Computed values

Crystal & Space group & System & Functional & Remark & Result & lab value \\
\hline
HfVSi$_2$ & R$\bar{3}$m, #166 & - & DFT-PBEsol & - & density of states within about 0.2 eV of the Fermi energy 0.820 states/eV per atom; average v$_F$ 2.715 10⁵ m/s & - \\
zincblende BP & - & +2.25% biaxial (001) strain at constant perpendicular cell length & DFT (LDA) & - & direction-averaged optical dielectric constant 9.228 & unstrained BP (F-43m): electronic permittivity = 7.8 (300 K) \\
LaMnAu$_2$ & P4/mmm, #123 & +2% biaxial (001) strain at constant perpendicular cell length & PET-OMat-S (machine-learned potential) & - & energy difference ΔE with respect to the unstrained lattice 7.465 meV per atom; half-trace of the in-plane stress tensor (compression negative) 2.668 GPa & - \\
2H-WS2 & P63/mmc & - & GFN1-xTB (tight binding) & doubtful & electron effective mass m* 0.87 m0 & - \\
ordered LiTa$_{0.5}$Nb$_{0.5}$O$_3$ & R3, #146 & ε = -3% along [0001], all other strain components zero & DFT-PBEsol & doubtful & electron effective mass m* 1.38 m0 & - \\
HfSi$_3$C$_4$ & P3m1, #156 & at 20 gigapascals & DFT-r2SCAN & - & volume 10.7 A^3/atom & - \\
NiAuSn$_6$Bi$_2$ & C2, #5 & - & DFT-PBEsol & - & lattice parameter a 6.485 Å; unit-cell edge length b 11.75 Å; length of lattice vector c 6.466 Å; crystallographic density D$_x$ 9.343 g/cm³; mean nearest-neighbour (NN) spacing 2.737 Å; conventional unit cell angle β 90.06 degrees & - \\
Co3NiCu3Zn & P-6m2 & - & DFT-r2SCAN & - & magnetic moment 0.71 Bohr magnetons per atom & - \\